Computed values

formula	symmetry	theory	result	experiment
Ca3 Nd1 Se3 Tb1 Te2	R3m	r²SCAN+rVV10	volumetric mass density 5.50 g/cm3; energy relative to competing phases 15 meV per atom; DOS at the Fermi level 0.19 per eV per atom	-
Mg1 O7 Pd3	P-1	r2SCAN	volumetric mass density 6.46 g/cm3; energy relative to competing phases 83 meV per atom; cohesive energy 3.96 eV/atom	-
Fe2 Ga6 Ru9 Ta1	P-31m	r2SCAN	volumetric mass density 11.00 g/cm3; energy relative to competing phases 14 meV per atom; cohesive energy 5.41 eV/atom; DOS at the Fermi level 0.72 per eV per atom	-
Cu2MgCr4S8	R-3m	r2SCAN	volumetric mass density 4.06 g/cm3; energy relative to competing phases 19 meV per atom; cohesive energy 4.11 eV/atom	-
RbPbNb3MoO12	Cm	r2SCAN	volumetric mass density 5.60 g/cm3; cohesive energy 5.94 eV/atom	-
PtSi2	Cmce	r2SCAN	volumetric mass density 8.97 g/cm3; energy relative to competing phases 58 meV per atom; cohesive energy 5.40 eV/atom; DOS at the Fermi level 0.18 per eV per atom	-
FeRuTe2Se2	Pm	r²SCAN+rVV10	volumetric mass density 8.05 g/cm3; energy relative to competing phases 66 meV per atom; cohesive energy 3.99 eV/atom	-
magnesium germanium nitride (MgGeN₂)	P-4m2	r²SCAN+rVV10	volumetric mass density 4.49 g/cm3; energy relative to competing phases 89 meV per atom; cohesive energy 4.57 eV/atom	MgGeN2 (Pna21): density = 4.41 g/cm³ (X-ray density, X-ray powder diffraction)